Compound, Space group, System, Functional, Surface energy γ of the (111) face with its energetically favored termination [J m⁻²]
NOs2Zr4, "Fd-3m, cubic", face: (1 1 1), r2SCAN, 1.70